Q: What does HSE03 give for triclinic Se3S (P1) (remark: doubtful: it includes the strain energy of another functional's geometry)?
A: The ΔE_mix vs. C2221 Se and C2221 S is 18.27 meV per atom.